| Crystal | Symmetry | Functional | E_f [eV atom⁻¹] |
|---|---|---|---|
| CeOF2 | P4/mmm | r²SCAN | -3.8 |
| MgAg7In4 | P-1 | r²SCAN | 0.0 |